* 3C-SiC (F-43m), chlorine-for-carbon substitution (ClC), net magnetization 0 μB (q = +3), 1 μB (q = +2): hybrid DFT (HSE06) transition level above valence band (+3/+2) 1.43 eV, transition level below conduction band (+3/+2) 0.79 eV
* monoclinic HfO2, fluorine–lanthanum defect pair (FO–LaHf), lowest-energy configuration for each charge state: DD-r2SCAN (remark: its two charges lie on unlike sites or axes; not checked against measurements) transition level above valence band (0/-2) 6.10 eV, pressure coefficient of the transition level's height above the valence band (0/-2) 8 meV/GPa, pressure coefficient of the transition level's depth below the conduction band (0/-2) 0 meV/GPa
* m-ZrO2, magnesium–tantalum defect pair (MgZr–TaZr), lowest-energy configuration for each charge state: DFT (r2SCAN) (remark: its two charges lie on unlike sites or axes; one charge would lose its carrier to a band; not checked against measurements) transition level above valence band (-1/-2) 4.23 eV, pressure coefficient of the transition level's height above the valence band (-1/-2) 13 meV/GPa, pressure coefficient of the transition level's depth below the conduction band (-1/-2) -13 meV/GPa
* alpha-Al2O3 (R-3c), interstitial C, in its lowest form at each charge: DFT (r2SCAN) (remark: a doubtful state; not checked against measurements) transition level above valence band (0/-1) 4.06 eV, pressure coefficient of the transition level's height above the valence band (0/-1) 6 meV/GPa, pressure coefficient of the transition level's depth below the conduction band (0/-1) 44 meV/GPa